Simulation summary

When BeCu2GeTe4 (space group I-42m) is calculated with r2SCAN+rVV10, the energy of formation is -0.17 eV per atom.
When Ti2ScN3 (space group P-3m1) is calculated with r2SCAN meta-GGA, the energy of formation is -2.02 eV per atom.